DFT results

Q: What does r²SCAN+D3(BJ) give for F4 O4 P3 Sb1 [No. 1] (on the lattice of AsP3O4F4)?
A: The mean nearest-neighbour (NN) spacing is 1.654 Å and the average distance from the Sb site to its 3 nearest neighbors is 1.972 Å.